Simulation summary

## Ba2ZnMoO6 in Fm-3m, temperature: 900, bands: hse06, carriers: electrons, doping: 19
phonons at Γ and the response to a field (r2SCAN+U) results
static relative permittivity supplied to AMSET: 38.5
effective polar-optical-phonon (POP) energy: 63 meV